Task: estimate the r2SCAN result for rhombohedral Cd$_{2}$HgZnSe$_{4}$ in R3m.
Answer: E$_{form}$ -0.6 eV/atom